First-principles data

We ran DFT (r2SCAN) on tetragonal AcPdAlSi2(101) in No. 107 and found that its γ_surf is 1.30 J/m².
We ran r²SCAN+rVV10 on α-MgCl2(0001) and found that its γ_surf is 0.06 J/m².
When trigonal CsPd3Te2(0001) in No. 164 (different surface termination) is calculated with r²SCAN+rVV10, the γ_surf is 0.67 J/m².
When tetragonal LuZrSb(001) in No. 139 is calculated with r²SCAN+rVV10, the γ_surf is 1.09 J/m².
We ran r²SCAN+rVV10 on orthorhombic PtGeP(001) in No. 61 and found that its γ_surf is 1.32 J/m².
When hexagonal Ni2TiAl(10-10) in No. 194 (non-spin-polarized) is calculated with DFT (r2SCAN), the γ_surf is 2.44 J/m².
We ran DFT (r2SCAN) on trigonal RaBaPt2P2(10-12) in No. 164 and found that its γ_surf is 0.60 J/m².
When tetragonal NaPdGa(001) in No. 129 is calculated with r²SCAN+rVV10, the γ_surf is 0.32 J/m².
When orthorhombic CsNiGe(103) in No. 62 (non-spin-polarized) is calculated with DFT (r2SCAN), the γ_surf is 0.33 J/m².
When the (331) surface of rock-salt InSe in Fm-3m is calculated with DFT (r2SCAN), the γ_surf is 0.15 J/m².
We ran DFT-PBE on hexagonal SrCu(0001) in No. 194 and found that its γ_surf is 0.27 J/m².
When orthorhombic RbLaPt4(001) in No. 51 (different surface termination) is calculated with r²SCAN+rVV10, the γ_surf is 1.04 J/m².
We ran DFT-PBE on tetragonal BaLaIr4Sn4(001) in No. 99 (different surface termination) and found that its γ_surf is 0.88 J/m².
When cubic Nb3Si(100) in No. 221 is calculated with DFT (r2SCAN), the γ_surf is 2.05 J/m².
When the (301) surface of Y2MgNi2 in P4/mbm (no spin) is calculated with DFT (r2SCAN), the γ_surf is 1.24 J/m².
We ran DFT-PBE on the (211) surface of CsCl-type RuSi in Pm-3m and found that its γ_surf is 1.90 J/m².
When the (201) surface of BaNiGe in Pnma (no spin) is calculated with DFT (r2SCAN), the γ_surf is 0.67 J/m².
When hexagonal ThAu2(10-11) in No. 191 is calculated with DFT (r2SCAN), the γ_surf is 1.13 J/m².
When the (211) surface of LaPt in Pm-3m is calculated with DFT (r2SCAN), the γ_surf is 0.79 J/m².
When tetragonal Zr2Pb(001) in No. 139 is calculated with DFT (r2SCAN), the γ_surf is 1.08 J/m².
We ran DFT-PBE on the (103) surface of Ir2AlB2 in I4/mmm and found that its γ_surf is 1.43 J/m².
When the (110) surface of WGa4 in Im-3m (another cut) is calculated with DFT (r2SCAN), the γ_surf is 1.63 J/m².
We ran DFT (r2SCAN) on marcasite-type RuP2(101) and found that its γ_surf is 1.63 J/m².
We ran r²SCAN+rVV10 on orthorhombic Ba3In2N2(100) in No. 63 and found that its γ_surf is 0.59 J/m².
When tetragonal CsBaAs(001) in No. 129 is calculated with r²SCAN+rVV10, the γ_surf is 0.28 J/m².
We ran r²SCAN+rVV10 on hexagonal CsCaP(0001) in No. 194 (remark: may be polar) and found that its γ_surf is 0.44 J/m².
When orthorhombic PaC(100) in No. 47 is calculated with r²SCAN+rVV10, the γ_surf is 1.32 J/m².
When cubic ZrZn2Al(111) in No. 225 (different surface termination) is calculated with DFT-PBE, the γ_surf is 0.82 J/m².
When the (001) surface of LiAlTiO4 in Imma is calculated with DFT (r2SCAN), the γ_surf is 1.29 J/m².
We ran DFT-PBE on orthorhombic Hg4AuTe5(110) in No. 44 and found that its γ_surf is 0.15 J/m².
We ran DFT (r2SCAN) on tetragonal BaPt2Si2(001) in No. 139 (different surface termination) and found that its γ_surf is 0.91 J/m².
When orthorhombic BaIrB2(011) in No. 38 is calculated with DFT (r2SCAN), the γ_surf is 0.80 J/m².